compound, space group, theory, result, experimental value
IrRb3O4, "I4/mmm, No. 139", SevenNet-0 (machine-learned potential), arithmetic mean of the Voigt and Reuss shear moduli 12.28 GPa; aggregate Young's modulus Y (VRH) 32.32 GPa; C11 63.00 GPa; C12 32.28 GPa; C13 13.00 GPa; C33 37.77 GPa, -
Zn2Hg3SeTe4, "Imm2, No. 44", Stillinger-Weber (force field), arithmetic mean of the Voigt and Reuss shear moduli 17.25 GPa; aggregate Young's modulus Y (VRH) 46.27 GPa; Poisson's ratio (Hill) 0.341; longitudinal sound velocity vl (polycrystalline) 3.139 km s⁻¹; transverse sound velocity vt of the polycrystalline aggregate 1.543 km s⁻¹; elastic Debye temperature θD 165.5 K, -
Al4Cu5, "I4/mmm, No. 139", EAM (force field), arithmetic mean of the Voigt and Reuss shear moduli 64.94 GPa; aggregate Young's modulus Y (VRH) 172.6 GPa; C11 300.4 GPa; C12 71.87 GPa; C13 145.1 GPa; C33 196.2 GPa, -
Cd2Zn6SeTe7, "Pmm2, No. 25", Stillinger-Weber (force field), arithmetic mean of the Voigt and Reuss shear moduli 23.92 GPa; aggregate Young's modulus Y (VRH) 63.16 GPa; maximum zone-centre vibrational frequency of the computational cell 292.9 cm-1; energy relative to the composition-weighted average of Zn8SeTe7 and Cd8SeTe7 in their Pmm2 forms 19.19 meV per atom; Poisson's ratio (Hill) 0.320; longitudinal sound velocity vl (polycrystalline) 3.980 km s⁻¹, -
Ca3PbAg4Bi4, Cm, MACE-MPA-0 (machine-learned potential), arithmetic mean of the Voigt and Reuss shear moduli 13.36 GPa; aggregate Young's modulus Y (VRH) 35.83 GPa; maximum zone-centre vibrational frequency of the computational cell 148.1 cm-1; energy relative to the composition-weighted average of CaAgBi and PbAgBi in their P63mc forms 12.63 meV per atom; Poisson's ratio (Hill) 0.341; longitudinal sound velocity vl (polycrystalline) 2.631 km s⁻¹, -
ZnSe, "P4/nmm, No. 129", rVV10, arithmetic mean of the Voigt and Reuss shear moduli 16.91 GPa; aggregate Young's modulus Y (VRH) 42.17 GPa; C11 78.77 GPa; C12 15.34 GPa; C13 18.60 GPa; C33 24.75 GPa, "ZnSe (F-43m): shear modulus 29 GPa (polycrystal, 298 K), Young's modulus 71 GPa (Kodak Irtran 4)"
Al2Pd5, "C2/c, No. 15", PET-MAD-S 1.6 (machine-learned potential), arithmetic mean of the Voigt and Reuss shear moduli 28.56 GPa; aggregate Young's modulus Y (VRH) 80.22 GPa; Poisson's ratio (Hill) 0.405; longitudinal sound velocity vl (polycrystalline) 4.333 km s⁻¹; transverse sound velocity vt of the polycrystalline aggregate 1.736 km s⁻¹; elastic Debye temperature θD 239.1 K, -
NdSc3O8, Cm, SevenNet-0 (machine-learned potential), arithmetic mean of the Voigt and Reuss shear moduli 40.22 GPa; aggregate Young's modulus Y (VRH) 109.3 GPa; maximum zone-centre vibrational frequency of the computational cell 747.7 cm-1; energy relative to the composition-weighted average of ScO2 and NdO2 in their C2/m forms 29.74 meV per atom; Poisson's ratio (Hill) 0.358; longitudinal sound velocity vl (polycrystalline) 6.203 km s⁻¹, -
PtNi4Pd4, "I4/mmm, No. 139", PET-OMat-S (machine-learned potential), arithmetic mean of the Voigt and Reuss shear moduli 62.99 GPa; aggregate Young's modulus Y (VRH) 169.4 GPa; C11 278.1 GPa; C12 116.6 GPa; C13 158.3 GPa; C33 216.6 GPa, -
Y2Ba2Ge2O, "I4/mmm, No. 139", SevenNet-0 (machine-learned potential), arithmetic mean of the Voigt and Reuss shear moduli 18.64 GPa; aggregate Young's modulus Y (VRH) 49.23 GPa; C11 97.59 GPa; C12 52.98 GPa; C13 27.46 GPa; C33 45.67 GPa, -
Al6NiCo3W6, "P-6, No. 174", SevenNet-0 (machine-learned potential), arithmetic mean of the Voigt and Reuss shear moduli 24.89 GPa; aggregate Young's modulus Y (VRH) 71.45 GPa; maximum zone-centre vibrational frequency of the computational cell 349.3 cm-1; energy relative to the composition-weighted average of W3Co2Al3 and W3Ni2Al3 in their P-62m forms 2.155 meV per atom; Poisson's ratio (Hill) 0.435, -
TiZr2S3Se3, "Cm, No. 8", PET-OMat-S+D3(BJ) (machine-learned potential), arithmetic mean of the Voigt and Reuss shear moduli 27.04 GPa; aggregate Young's modulus Y (VRH) 65.71 GPa; Poisson's ratio (Hill) 0.215, -
In3Al4P2As5, Cm, PBEsol, arithmetic mean of the Voigt and Reuss shear moduli 35.21 GPa; aggregate Young's modulus Y (VRH) 90.06 GPa; Poisson's ratio (Hill) 0.279; empirical-model Hv 5.317 GPa; longitudinal sound velocity vl (polycrystalline) 5.133 km s⁻¹; transverse sound velocity vt of the polycrystalline aggregate 2.842 km s⁻¹, -
TiCa6O8, "Fm-3m, No. 225", PBEsol, arithmetic mean of the Voigt and Reuss shear moduli 75.97 GPa; aggregate Young's modulus Y (VRH) 186.4 GPa; C11 219.8 GPa; C12 60.62 GPa, -
LaAuPH, P3m1, r²SCAN, arithmetic mean of the Voigt and Reuss shear moduli 49.96 GPa; aggregate Young's modulus Y (VRH) 125.8 GPa; C11 190.5 GPa; C12 66.73 GPa; C13 48.65 GPa; C33 109.5 GPa, -
AgAu2Mg2, "P4/mbm, No. 127", SevenNet-0 (machine-learned potential), arithmetic mean of the Voigt and Reuss shear moduli 16.83 GPa; aggregate Young's modulus Y (VRH) 46.81 GPa; C11 98.95 GPa; C12 80.11 GPa; C13 62.30 GPa; C33 69.70 GPa, -
VNi6Si, P4/mmm, PET-OMat-S (machine-learned potential), arithmetic mean of the Voigt and Reuss shear moduli 95.85 GPa; aggregate Young's modulus Y (VRH) 249.9 GPa; C11 303.7 GPa; C12 163.6 GPa; C13 171.4 GPa; C33 291.1 GPa, -
CaScSe2, P4/nmm, PET-MAD-S 1.6 (machine-learned potential), arithmetic mean of the Voigt and Reuss shear moduli 36.70 GPa; aggregate Young's modulus Y (VRH) 92.06 GPa; C11 111.7 GPa; C12 62.92 GPa; C13 19.12 GPa; C33 136.6 GPa, -
ZrCuGa, Pnma, MACE-MPA-0 (machine-learned potential), arithmetic mean of the Voigt and Reuss shear moduli 57.97 GPa; aggregate Young's modulus Y (VRH) 148.3 GPa; Poisson's ratio (Hill) 0.279; longitudinal sound velocity vl (polycrystalline) 5.047 km s⁻¹; transverse sound velocity vt of the polycrystalline aggregate 2.794 km s⁻¹; elastic Debye temperature θD 362.3 K, -
Pt3Ni4Al7, P4/mmm, MACE-MPA-0 (machine-learned potential), arithmetic mean of the Voigt and Reuss shear moduli 49.75 GPa; aggregate Young's modulus Y (VRH) 137.0 GPa; C11 223.2 GPa; C12 157.7 GPa; C13 177.7 GPa; C33 201.8 GPa, -
AlPtPd2, "P4/mmm, No. 123", MACE-MPA-0 (machine-learned potential), arithmetic mean of the Voigt and Reuss shear moduli 64.98 GPa; aggregate Young's modulus Y (VRH) 172.8 GPa; energy relative to the composition-weighted average of Pt3Al and Pd3Al in their Pm-3m forms -7.052 meV per atom; Poisson's ratio (Hill) 0.330; longitudinal sound velocity vl (polycrystalline) 4.621 km s⁻¹; transverse sound velocity vt of the polycrystalline aggregate 2.328 km s⁻¹, -
Na6MgSn2, C2/m, MACE-MPA-0 (machine-learned potential), arithmetic mean of the Voigt and Reuss shear moduli 7.79 GPa; aggregate Young's modulus Y (VRH) 20.03 GPa; Poisson's ratio (Hill) 0.286; longitudinal sound velocity vl (polycrystalline) 3.233 km s⁻¹; transverse sound velocity vt of the polycrystalline aggregate 1.771 km s⁻¹; elastic Debye temperature θD 189.9 K, -
PdPt2Co5, "R3m, No. 160", PET-OMat-S (machine-learned potential), arithmetic mean of the Voigt and Reuss shear moduli 95.01 GPa; aggregate Young's modulus Y (VRH) 244.6 GPa; C11 355.9 GPa; C12 137.2 GPa; C13 99.71 GPa; C33 341.6 GPa, -
Mg2BaP2O8, "P-3, No. 147", PBEsol, arithmetic mean of the Voigt and Reuss shear moduli 23.90 GPa; aggregate Young's modulus Y (VRH) 64.58 GPa; C11 110.5 GPa; C12 57.59 GPa; C13 53.53 GPa, -
AlTlFr2F6, "Fm-3m, No. 225", PET-MAD-S 1.6 (machine-learned potential), arithmetic mean of the Voigt and Reuss shear moduli 16.43 GPa; aggregate Young's modulus Y (VRH) 43.26 GPa; C11 66.14 GPa; C12 25.78 GPa; C44 14.32 GPa; Poisson's ratio (Hill) 0.316, -
Ga3SiCPN2, "Pm, No. 6", PET-OMat-S (machine-learned potential), arithmetic mean of the Voigt and Reuss shear moduli 86.06 GPa; aggregate Young's modulus Y (VRH) 213.0 GPa; maximum zone-centre vibrational frequency of the computational cell 668.1 cm-1; energy relative to the composition-weighted average of Ga3SiCN3 and Ga3SiCP3 in their Pm forms 133.5 meV per atom; Poisson's ratio (Hill) 0.237; empirical-model Hv 13.00 GPa, -
PdMgSrGe2, "I-4m2, No. 119", MACE-MPA-0 (machine-learned potential), arithmetic mean of the Voigt and Reuss shear moduli 34.35 GPa; aggregate Young's modulus Y (VRH) 86.56 GPa; C11 104.5 GPa; C12 24.88 GPa; C13 45.32 GPa; C33 104.0 GPa, -
InAgY, "P-62m, No. 189", PET-OMat-S (machine-learned potential), arithmetic mean of the Voigt and Reuss shear moduli 32.81 GPa; aggregate Young's modulus Y (VRH) 84.85 GPa; C11 110.7 GPa; C12 41.38 GPa; C13 57.06 GPa; C33 84.05 GPa, -
WZnCd2O6, "P21/c, No. 14", PET-MAD-S 1.6+D3(BJ) (machine-learned potential), arithmetic mean of the Voigt and Reuss shear moduli 62.15 GPa; aggregate Young's modulus Y (VRH) 166.6 GPa; Poisson's ratio (Hill) 0.340; longitudinal sound velocity vl (polycrystalline) 5.542 km s⁻¹; transverse sound velocity vt of the polycrystalline aggregate 2.726 km s⁻¹; elastic Debye temperature θD 405.9 K, -
W3VN4, "Imm2, No. 44", SevenNet-l3i5 (machine-learned potential), arithmetic mean of the Voigt and Reuss shear moduli 90.80 GPa; aggregate Young's modulus Y (VRH) 246.6 GPa; Poisson's ratio (Hill) 0.358; longitudinal sound velocity vl (polycrystalline) 5.500 km s⁻¹; transverse sound velocity vt of the polycrystalline aggregate 2.589 km s⁻¹; elastic Debye temperature θD 401.5 K, -
InRb2Br5, "P4/mmm, No. 123", r²SCAN, arithmetic mean of the Voigt and Reuss shear moduli 3.17 GPa; aggregate Young's modulus Y (VRH) 8.73 GPa; C11 24.22 GPa; C12 1.88 GPa; C13 4.38 GPa; C33 41.77 GPa, -
Hg3CdSeS3, "R3m, No. 160", PET-MAD-S 1.6 (machine-learned potential), arithmetic mean of the Voigt and Reuss shear moduli 12.81 GPa; aggregate Young's modulus Y (VRH) 35.56 GPa; maximum zone-centre vibrational frequency of the computational cell 260.9 cm-1; energy relative to the composition-weighted average of CdHg3Se4 and CdHg3S4 in their P-43m forms 3.964 meV per atom; Poisson's ratio (Hill) 0.388; longitudinal sound velocity vl (polycrystalline) 3.184 km s⁻¹, -